Q: What does r²SCAN give for S on Sb's site at the Ga core of the 30° Shockley partial in GaSb [F-43m] (Burgers vector 1/6⟨112⟩, line along ⟨110⟩, glide plane (111), core structure: glide set, with its core atoms paired along the line, one defect per 17.3 Å of line)?
A: The shortest interatomic distance to S at the core in charge state +1 is 2.48 angstrom, the q_Löwdin(S) at the dislocation core, defect charge q = +1 is -0.10 e, the distance of the lowest-energy site from the dislocation core centre, charge state +1 is 3.2 angstrom and the excess Voronoi volume, in the undecorated dislocation core, of the lowest-energy site for defect charge +1 is 0.3 %.